{"compound": "adsorbed SiH₃SiH₂ on Mo(110) with preadsorbed I at 5.3 atoms/nm²", "system": "cell cross-section 1.12 nm^2", "method": "rev-vdW-DF2", "remark": "the layer rearranges into a higher form than its reference, and a lower one may exist; an adsorbate has partly split; an adsorbed state may be short-lived", "d_min(Si–Mo), adsorbate Si to surface Mo [angstrom]": 2.47, "d_min(H–Mo), adsorbate H to surface Mo [angstrom]": 1.86, "max. Si-H bond length (adsorbate) [angstrom]": 1.89, "intra-adsorbate Si–Si bond length [angstrom]": 2.83}